DFT results

At the PET-OMat-S (machine-learned potential) level, monoclinic MgZr2N [C2/m] (remark: doubtful) shows a heat of formation of -0.92 eV per atom.

According to MACE-MPA-0 (machine-learned potential), rhombohedral Co4Cu [R-3m] (remark: without LO-TO splitting) has a highest phonon wavenumber at q = 0 (without LO–TO splitting) of 240 cm-1.

According to PBEsol, rhombohedral Ag6Co [R-3] has a C33 of 203.3 GPa, a C44 of 32.80 GPa, a maximum spin magnetic moment on a single atom of 1.760 μB, a νH of 0.360, an aggregate compressional wave velocity VP of 4.113 km/s and a polycrystalline transverse sound velocity of 1.923 km/s.

According to HSE06+D3(BJ), C16H12N2O8PtS4 [P-1] (at 4 GPa) (remark: doubtful: the cell isn't fully relaxed) has a calculated bandgap energy of 1.91 eV.

At the PBEsol level, LiZn2AlO4 [I-42m] shows a heat of formation of -2.13 eV per atom.

According to HLE17, WSn2O6 [P42/mnm] has an index of refraction at 589 nm of 1.312, an index of refraction at 193 nm of 1.764 and an imaginary refractive index (193 nm) of 0.980.

According to PBEsol, tetragonal TiCo5Ge4 [P4/mmm] has a theoretical density of 8.720 g cm⁻³, an average distance from each atom to its closest neighbor of 2.498 angstrom, a lattice constant a of 2.939 angstrom, a cell length c of 13.96 angstrom and an average nearest-neighbor distance at the 14-coordinate Ge site of 2.671 angstrom.

According to HSE06+D3, monoclinic S [C2/c] (P = 3 GPa) has a longest S–neighbour distance in the first coordination sphere of 2.125 angstrom and a relative volume variation of -20.17 %.

At the MACE-MPA-0 (machine-learned potential) level, rhombohedral In2CoNiBi2 [R3m] shows an atomic volume of 21.9 Å3/atom.

According to sX-LDA, cubic TlPdF3 [Pm-3m] has a calculated bandgap energy of 0.00 eV.

In the lab, FeCo (Pm-3m) shows an ordered moment of 2.9 μB (for Fe, ordered alloy, neutron diffraction and magnetometer). At the WC level, B2 FeCo shows a density of states within about 0.4 eV of the Fermi energy of 0.870 states/eV per atom, a near-EF spin polarization of -64.23 % and a maximum spin magnetic moment on a single atom of 2.786 μB.

According to r2SCAN, triclinic KSeO4 [P-1] (uniaxial strain ∥ [100]: +0.75%) has an atomic volume of 17.1 Å3/atom.